B-tantala; mBJ; CBM effective mass 2.41 m₀
monoclinic ordered In$_{0.25}$Al$_{0.75}$N in Pm, (001) plane strained biaxially by +3%; PBE; unit-cell parameter a 5.390 Å; unit cell dimension b 3.317 Å; length of lattice vector c 5.525 Å; density 4.232 g cm⁻³; avg. NN distance r$_{NN}$ 1.946 Å; min. Al–1NN distance 1.865 Å